We ran r²SCAN on an O atom (neighbours In at 2.05 Å (which has 5 O), In at 2.15 Å (6 O), In at 2.22 Å (6 O); 2.71 Å from the defect) at interstitial H (charge -1; as H on metal; nearest metals In at 1.8 Å, Zn at 2.2 Å, In at 2.8 Å, In at 3.2 Å and In at 3.2 Å) in amorphous indium gallium zinc oxide with an atomic ratio of In:Ga:Zn = 10:1:1 (remark: not checked against measurements; a learned potential made the glass; usually not the lowest form at this charge; includes a lasting rearrangement of the glass; without the cell's charged background, about 0.2 eV higher per unit of positive charge; with the core hole its sign may differ) and found that its O 1s binding energy shift in the initial-state approximation, relative to the O mean in the pristine film is -0.56 eV and its ΔEB(O 1s, initial state) with respect to the same site in the defect-free cell is -0.68 eV.

We ran r²SCAN on an O atom (bonded to 2 In and 1 Ga; 3.35 Å from the defect) at an O vacancy with one H 2.4 Å away (charge -1; as H on metal; the missing O was bonded to 2 Ga and 1 Zn; the metals nearest to the vacant site are Zn at 1.4 Å, Ga at 1.4 Å, Ga at 2.0 Å, Zn at 3.4 Å and Zn at 3.7 Å) in amorphous InGaZnO4 cooled from the melt at 3 K/ps (remark: not checked against measurements; a learned potential made the glass; it may ionize in a larger cell; metals trap two of the electrons, and in HSE06 such forms are almost never as stable as charge +1; without the cell's charged background, about 0.2 eV higher per unit of positive charge; with the core hole its sign may differ) and found that its O 1s binding energy shift in the initial-state approximation, relative to the O mean in the pristine film is -0.08 eV and its ΔEB(O 1s, initial state) with respect to the same site in the defect-free cell is 0.05 eV.

When an O atom (of a hydroxyl; neighbours Zn at 1.94 Å (which has 4 O), Zn at 2.05 Å (4 O), Zn at 2.25 Å (3 O); H at 0.969 Å; 0.97 Å from the defect) at interstitial H (charge -1; as a hydroxyl; nearest metals Zn at 2.3 Å, Zn at 2.4 Å, Zn at 2.4 Å, Zn at 2.7 Å and Ga at 2.9 Å) in amorphous Ga-Zn-O with Ga:Zn = 1:2 is calculated with r²SCAN (remark: not checked against measurements; a learned potential made the glass; it may ionize in a larger cell; metals trap two of the electrons, and in HSE06 such forms are almost never as stable as charge +1; includes a lasting rearrangement of the glass; without the cell's charged background, about 0.2 eV higher per unit of positive charge; with the core hole its sign may differ), the O 1s binding energy shift in the initial-state approximation, relative to the O mean in the pristine film is 0.91 eV and the ΔEB(O 1s, initial state) with respect to the same site in the defect-free cell is 1.51 eV.

When an O atom (bonded to 2 Ga and 2 Zn; to 2 Ga and 1 Zn without the defect; 3.26 Å from the defect) at interstitial H (charge +1; as a hydroxyl; nearest metals Ga at 2.3 Å, Zn at 2.6 Å, Zn at 2.6 Å, Ga at 3.0 Å and Zn at 3.3 Å) in amorphous Ga-Zn-O with Ga:Zn = 2:1 is calculated with r²SCAN (remark: not checked against measurements; a learned potential made the glass; without the cell's charged background, about 0.2 eV higher per unit of positive charge; with the core hole its sign may differ), the O 1s binding energy shift in the initial-state approximation, relative to the O mean in the pristine film is 0.29 eV and the ΔEB(O 1s, initial state) with respect to the same site in the defect-free cell is 0.33 eV.